DFT results

- magnesium oxide, nitrogen–lithium defect pair (N_O–Li_Mg), charge -1, spin 1/2, about C4v symmetry, nucleus: Mg with 5 O at 2.06 to 2.11 Å and 1 N at 2.14 Å, 2.14 Å from the atom with the most spin: PBEsol on HSE06 geometries C_Q(²⁵Mg) 1.27 MHz, N↑ − N↓ in the atom's Voronoi cell 0.044 electrons